amorphous InGaZnO4 quenched at 270 K/ps, O atom (bonded to 2 Ga and 1 Zn; 2.90 Å from the defect) at an O vacancy (charge +2; the missing O was bonded to 1 In, 1 Ga and 2 Zn; nearest metals In at 2.2 Å, Ga at 2.4 Å, Zn at 2.4 Å, Zn at 2.5 Å and In at 3.6 Å) by DFT (r2SCAN) (remark: such values missed their lab check; a learned potential made the glass) => ¹⁷O quadrupolar coupling constant C_Q 5.20 MHz, EFG asymmetry parameter η 0.83